LAK on r2SCAN geometries gives an O atom (bonded to 2 In, 1 Ga and 1 Zn; 3.31 Å from the defect) at interstitial H (charge -1; as a hydroxyl; nearest metals Ga at 2.4 Å, Ga at 2.4 Å, In at 2.6 Å, In at 2.6 Å and Ga at 3.0 Å) in non-crystalline In–Ga–Zn oxide with [In]:[Ga]:[Zn] = 1:3:2 (remark: such values missed their lab check; a learned potential made the glass; it may ionize in a larger cell; metals trap two of the electrons, and in HSE06 such forms are almost never as stable as charge +1) an oxygen-17 quadrupolar coupling C_Q of 3.92 MHz.
LAK on r2SCAN geometries predicts that an O atom (bonded to 2 In and 1 Zn at 1.93 to 2.26 Å) in amorphous In-Ga-Zn oxide (In:Ga:Zn = 3:1:2) (defect-free, quenched sample 5) (remark: such values missed their lab check; a learned potential made the glass; the sign means little, as η is near 1) has an oxygen-17 quadrupolar coupling C_Q of -2.93 MHz.
LAK on r2SCAN geometries predicts that an O atom (bonded to 2 Ga and 2 Zn at 1.87 to 2.26 Å) in amorphous InGaZnO4 of low density (5.53 g/cm³) (defect-free, quenched sample 5) (remark: such values missed their lab check; a learned potential made the glass) has an oxygen-17 quadrupolar coupling C_Q of -3.43 MHz.
HSE06 on r2SCAN geometries gives an O atom (bonded to 2 In and 1 Ga at 1.93 to 2.15 Å) in non-crystalline In–Ga–Zn oxide with [In]:[Ga]:[Zn] = 4:1:1 (defect-free, quenched sample 1) (remark: such values missed their lab check; a learned potential made the glass) an oxygen-17 quadrupolar coupling C_Q of 3.22 MHz.
r²SCAN gives an O atom (bonded to 1 Ga and 3 Zn; 3.69 Å from the defect) at an O vacancy holding one H (charge +1; as H on metal; the missing O was bonded to 1 Ga and 2 Zn; nearest metals Ga at 1.8 Å, Zn at 1.9 Å, Zn at 2.3 Å, Zn at 2.6 Å and Ga at 3.3 Å) in amorphous In-Ga-Zn oxide (In:Ga:Zn = 1:3:6) (remark: such values missed their lab check; a learned potential made the glass; the sign means little, as η is near 1) an oxygen-17 quadrupolar coupling C_Q of 1.94 MHz and an electric-field-gradient (EFG) asymmetry η of 0.93.
LAK on r2SCAN geometries predicts that an O atom (bonded to 1 Ga and 3 Zn at 1.96 to 2.10 Å) in non-crystalline In–Ga–Zn oxide with [In]:[Ga]:[Zn] = 4:2:3 (defect-free, quenched sample 5) (remark: such values missed their lab check; a learned potential made the glass) has an oxygen-17 quadrupolar coupling C_Q of 2.84 MHz.
HSE06 on r2SCAN geometries predicts that an O atom (bonded to 1 Ga and 3 Zn; 2.80 Å from the defect) at interstitial H (charge -1; as a hydroxyl; nearest metals Zn at 2.3 Å, Zn at 2.4 Å, Ga at 2.5 Å, Zn at 2.5 Å and Zn at 2.6 Å) in amorphous Ga-Zn oxide (Ga:Zn = 1:5) (remark: such values missed their lab check; a learned potential made the glass; it may ionize in a larger cell; metals trap two of the electrons, and in HSE06 such forms are almost never as stable as charge +1; includes a lasting rearrangement of the glass) has an oxygen-17 quadrupolar coupling C_Q of -1.92 MHz.
HSE06 on r2SCAN geometries gives an O atom (bonded to 3 Ga and 1 Zn; to 2 Ga and 1 Zn without the defect; 2.08 Å from the defect) at an O vacancy holding two H (charge +2; as one H on metal and a hydroxyl; the missing O was bonded to 3 Ga; nearest metals Ga at 1.6 Å, Ga at 2.0 Å, Ga at 2.3 Å, Zn at 3.1 Å and Ga at 3.2 Å) in amorphous Ga-Zn oxide (Ga:Zn = 2:1) (remark: such values missed their lab check; a learned potential made the glass) an oxygen-17 quadrupolar coupling C_Q of 4.18 MHz.
r²SCAN predicts that an O atom (bonded to 2 In, 1 Ga and 1 Zn; 3.52 Å from the defect) at interstitial H (charge +1; as a hydroxyl; nearest metals In at 2.5 Å, Ga at 2.7 Å, In at 2.7 Å, In at 2.9 Å and Ga at 2.9 Å) in non-crystalline In–Ga–Zn oxide with [In]:[Ga]:[Zn] = 2:1:2 (remark: such values missed their lab check; a learned potential made the glass) has an oxygen-17 quadrupolar coupling C_Q of -1.97 MHz and an electric-field-gradient (EFG) asymmetry η of 0.79.
HSE06 on r2SCAN geometries gives an O atom (bonded to 1 In, 1 Ga and 1 Zn; to 2 In and 1 Ga without the defect; 2.75 Å from the defect) at an O vacancy holding two H (charge +2; as one H on metal and a hydroxyl; the missing O was bonded to 2 In, 1 Ga and 1 Zn; nearest metals Zn at 2.0 Å, Ga at 2.1 Å, In at 2.5 Å, In at 2.9 Å and Ga at 3.2 Å) in non-crystalline In–Ga–Zn oxide with [In]:[Ga]:[Zn] = 1:2:1 (remark: such values missed their lab check; a learned potential made the glass) an oxygen-17 quadrupolar coupling C_Q of 3.69 MHz.
r²SCAN gives an O atom (bonded to 3 In and 1 Ga at 1.82 to 2.41 Å) in amorphous In-Ga-O with In:Ga = 3:1 (defect-free, quenched sample 3) (remark: such values missed their lab check; a learned potential made the glass) an oxygen-17 quadrupolar coupling C_Q of -2.83 MHz and an electric-field-gradient (EFG) asymmetry η of 0.16.
LAK on r2SCAN geometries gives an O atom (bonded to 2 In and 1 Ga; 3.43 Å from the defect) at interstitial H (charge +1; as a hydroxyl; nearest metals Ga at 2.4 Å, Ga at 2.5 Å, Ga at 2.6 Å, Ga at 2.6 Å and In at 2.7 Å) in non-crystalline In–Ga–Zn oxide with [In]:[Ga]:[Zn] = 1:4:1 (remark: such values missed their lab check; a learned potential made the glass; the sign means little, as η is near 1) an oxygen-17 quadrupolar coupling C_Q of -3.87 MHz.